Calculated properties

compound & symmetry & case & method & remark & result \\
\hline
IrCu7 & Fm-3m & - & DFT (r2SCAN) & - & heat of formation 0.03 eV per atom \\
ScTi10As12 & P3m1 & - & DFT (r2SCAN) & - & density 5.72 g/cm^3; E$_{compound}$ − E$_{competing}$ phases 34 meV/atom; crystal binding energy relative to isolated atoms 4.74 eV per atom; Fermi-level density of states 0.48 per eV per atom \\
Cs$_2$CaMgCl$_6$ & P4/mmm & - & r²SCAN+rVV10 & - & heat of formation -2.51 eV per atom \\
1.2 µm of AlAs, doped to 2e15 cm⁻³ & - & - & VASP (mBJ) & an upper limit & log₁₀ tunnelling current density at breakdown -20 A/cm² \\
Rh2SnSi & Pmmn & - & DFT (r2SCAN) & - & net magnetic moment μ 0.00 μB per atom \\
Hf$_2$P$_3$Se & P4/nmm & - & r²SCAN+rVV10 & - & density 8.23 g/cm^3; E$_{compound}$ − E$_{competing}$ phases 48 meV/atom; crystal binding energy relative to isolated atoms 5.57 eV per atom; Fermi-level density of states 0.23 per eV per atom \\
fourfold vacancy in HfO2 at Δμ(O) = −1 eV & - & - & VASP (PBEsol, Makov-Payne) & - & energy depth of the first captured electron 1.83 eV; lattice relaxation energy for the first electron 1.11 eV; E$_B$ 0.000 eV \\
GdSeBr & Pmmn & - & r²SCAN+rVV10 & - & area-normalized exfoliation energy 13.8 meV Å⁻² \\
Zr$_2$Ga$_3$Te & Cmcm & - & r²SCAN+rVV10 & - & atomic volume 19.9 Å3/atom \\
orthorhombic calcium metastannate & - & - & r²SCAN+rVV10 & - & heat of formation -2.58 eV per atom \\
Li$_2$PdO$_3$ & C2/m & (0 2 1) face & DFT (r2SCAN) & may be polar & surface formation energy 1.48 J m-2 \\
Pt$_2$SnSb & Pmmn & - & DFT (r2SCAN) & - & calculated energy band gap 0.00 eV \\
CaRhSi & Pnma & - & DFT (r2SCAN) & - & net magnetic moment μ 0.00 μB per atom \\
TiGeTe & P4/nmm & - & DFT (r2SCAN) & - & E$_{compound}$ − E$_{competing}$ phases 14 meV/atom; Fermi-level density of states 0.30 per eV per atom \\
B(C(F)(F)C(F)(F)F)FCl, 150 °C & - & - & PySCF (B3LYP, small basis) & - & transition state energy E$_{TS}$ on the oxide surface 0.14 eV; reaction energy (oxide surface) -0.58 eV; common logarithm of the selectivity for the oxide surface -2.97 \\
phosphorus-doped ZnTe with a dopant concentration of 10^16.8 cm⁻³, annealed at 400 °C after growth at 750 °C, an anion share of 0.5 and a hydrogen partial pressure of 10^0 bar & - & - & VASP (PBEsol with hybrid band edges) & - & log₁₀ of the free-hole density n$_h$ in cm⁻³ 16.83; log₁₀(compensating charge density/cm⁻³) 12.39; μ − μ$_{sat}$ -0.675 eV \\
Ca$_2$LaMg$_4$Ge$_4$ & Immm & - & DFT (r2SCAN) & - & density 4.03 g/cm^3; E$_{compound}$ − E$_{competing}$ phases 30 meV/atom; crystal binding energy relative to isolated atoms 3.39 eV per atom; Fermi-level density of states 0.24 per eV per atom \\
WS2, doped with 10^20 cm⁻³ Nb, grown at 1100 °C with anion share 0.65 & - & - & our DFT code (r²SCAN) & - & log₁₀ of the free-hole density n$_h$ in cm⁻³ 20.00; common logarithm of the solubility per cubic centimeter 20.78; μ − μ$_{sat}$ -0.521 eV \\
ScNiGa$_2$ & Cmcm & - & DFT (r2SCAN) & - & heat of formation -0.69 eV per atom \\
Bi$_2$Sn$_3$Se$_6$ & Cmcm & - & DFT (r2SCAN) & - & net magnetic moment μ 0.00 μB per atom \\
Na$_2$NiO$_2$ & Immm & - & DFT (r2SCAN) & - & density 3.74 g/cm^3; E$_{compound}$ − E$_{competing}$ phases 6 meV/atom; crystal binding energy relative to isolated atoms 3.88 eV per atom \\
B2 LiMg & - & - & DFT-PBE & - & atomic volume 20.2 Å3/atom \\
ZnBeS2 & P-4m2 & - & DD-RSH-CAM with spin-orbit coupling & - & calculated energy band gap 4.69 eV \\
Zn$_4$P$_6$ON$_{12}$ & I-43m & - & hybrid DFT (HSE06) & - & calculated energy band gap 4.64 eV \\